DFT results

crystal	symmetry	method	volume per atom [A^3/atom]
SrAg4Hg	P-6m2	LDA	20.8
V4CN3	P2/m, monoclinic	r²SCAN+SOC	8.6